Simulation summary

Within a mean-field microkinetic model on rev-vdW-DF2 (worse than guessing on published processes), thermal ALD of Ru on Ru(0001) from alternating pulses of ruthenocene (RuCp2) and O2 (doses: 10 Pa for 2 s then 100 Pa for 10 s, with 5 s purges) (remark: this model missed its lab check; the model has no sink for the precursor's carbon, so any that stays limits growth; rests on which adsorbates are assumed to crowd each other; the precursor may go on decomposing, so the real window may end far lower; the film may be impure) is found to have an ALD window lower temperature limit, 50–400 °C scan of 325 °C. thermal atomic layer deposition of rhodium on Rh(111) by sequential exposure to Rh(EtCp)(CO)2, O2 and NH3 (doses: 10 Pa for 2 s then 100 Pa for 10 s then 100 Pa for 10 s, with 5 s purges) was studied in a mean-field microkinetic model on rev-vdW-DF2 (worse than guessing on published processes) (remark: this model missed its lab check; the model has no sink for the precursor's carbon, so any that stays limits growth; rests on which adsorbates are assumed to crowd each other; the precursor may go on decomposing, so the real window may end far lower; the film may be impure; by-products leave only because the model's crowding weakens their binding), where its ALD window lower temperature limit, 50–400 °C scan equals 175 °C.